| Compound | Symmetry | Functional | Remark | Formation energy per atom [eV/atom] |
|---|---|---|---|---|
| Ag3PSe4 | P-43m | MS2 | - | 0.04 |
| TiRuSi | #107 | r2SCAN meta-GGA | - | -0.65 |
| Au3Si | #65 | BEEF-vdW | doubtful: it relaxed to a cell whose proportions differ from the given one's by over 8% | 0.22 |
| Ca4N2HCl | R-3m | PET-MAD-S 1.6+D3(BJ) (machine-learned potential) | - | -1.45 |